First-principles data

With r2SCAN+rVV10 with PBEsol's Born charges and ε∞, we obtain for layered perovskite Ca<sub>3</sub>Ti<sub>2</sub>O<sub>7</sub> (remark: this method missed its lab check; the cell is polar, so this may be a frozen ferroelectric's response) an ε<sub>s</sub> (at 0 K) of 71.3.
With LAK on r2SCAN geometries, we obtain for a Ga atom (bonded to 5 O at 1.86 to 2.10 Å) in amorphous multicomponent oxide with In, Ga and Zn cations in a mole ratio of 2:1:1 (defect-free quenched configuration #2) (remark: such values missed their lab check; a learned potential made the glass) a ⁷¹Ga QCC (C_Q) of -14.8 MHz.